crystal	space group	case	functional	remark	result
Ga2FeRu4Mg	P4/mmm, No. 123	neutral magnesium-on-gallium antisite (MgGa) (8-fold site), 32-atom host supercell	r²SCAN	not the ground state	density of electronic states g(E) within roughly 0.4 eV on either side of the Fermi level 0.791 states/eV per atom; spin polarization near the Fermi level 18.64 %; M_tot per cell 8.196 Bohr magnetons; largest local spin magnetic moment μ_spin 2.686 Bohr magnetons
MoWLa2C3	Cm, No. 8	carbon-site boron (BC) (next to 1 Mo and 1 W), with 6.67% boron	HSE	-	density of electronic states g(E) within roughly 0.4 eV on either side of the Fermi level 0.341 states/eV per atom
NiCoMn2	C2/m, No. 12	-	vdW-DF3-opt2	-	density of electronic states g(E) within roughly 0.4 eV on either side of the Fermi level 1.360 states/eV per atom
ZnNiRhSc	F-43m, No. 216	nickel-site cobalt (CoNi), 1/8 substitution	r²SCAN	doubtful	density of electronic states g(E) within roughly 0.4 eV on either side of the Fermi level 0.328 states/eV per atom
ReFe9Ge8	P-62m, No. 189	long dopant–dopant distance	r²SCAN	-	density of electronic states g(E) within roughly 0.4 eV on either side of the Fermi level 0.577 states/eV per atom; spin polarization near the Fermi level -4.62 %; M_tot per cell 39.95 Bohr magnetons; largest local spin magnetic moment μ_spin 2.447 Bohr magnetons
Sc4Ga3Si	Pmm2	neutral Sc vacancy (next to 3 Ga and 4 Si), 32-atom cell	HSE12s	-	density of electronic states g(E) within roughly 0.4 eV on either side of the Fermi level 0.539 states/eV per atom
A15 IrNb3	-	-	TPSS	-	density of electronic states g(E) within roughly 0.4 eV on either side of the Fermi level 0.775 states/eV per atom
CuNi9Nb2	P4/mmm, No. 123	niobium-site tungsten (WNb), 1/8 substitution	r2SCAN+rVV10+SOC	-	density of electronic states g(E) within roughly 0.4 eV on either side of the Fermi level 0.622 states/eV per atom
Al3Ti	I4/mmm, No. 139	-	AM05	-	density of electronic states g(E) within roughly 0.4 eV on either side of the Fermi level 0.389 states/eV per atom
Rh3CaO4	Pm-3n, No. 223	oxygen-site boron (BO), 1/16 substitution	HSEsol	-	density of electronic states g(E) within roughly 0.4 eV on either side of the Fermi level 0.405 states/eV per atom
IrRhNiAl3	P3m1	-	TPSS	-	density of electronic states g(E) within roughly 0.4 eV on either side of the Fermi level 0.498 states/eV per atom
Al8NiSc2	P4/mmm, No. 123	scandium-site lutetium (LuSc), 1/8 substitution	r²SCAN	-	density of electronic states g(E) within roughly 0.4 eV on either side of the Fermi level 0.301 states/eV per atom
GaIr2Ca2Si	P4mm, No. 99	neutral oxygen interstitial defect (O(i)), 24-atom host supercell	r2SCAN+D3(BJ)	-	density of electronic states g(E) within roughly 0.4 eV on either side of the Fermi level 0.368 states/eV per atom
Ga2CuLaMg	I-4m2, No. 119	magnesium-site cadmium (CdMg), 1/5 substitution	HSE	-	density of electronic states g(E) within roughly 0.4 eV on either side of the Fermi level 0.377 states/eV per atom
AgSrF4	I4/mcm, No. 140	-	r²SCAN	-	density of electronic states g(E) within roughly 0.4 eV on either side of the Fermi level 0.452 states/eV per atom
Y7Co2Te2	Imm2	Se substituting for Te (8-fold site), 1 in 6	GGA-PBEsol	-	density of electronic states g(E) within roughly 0.4 eV on either side of the Fermi level 0.900 states/eV per atom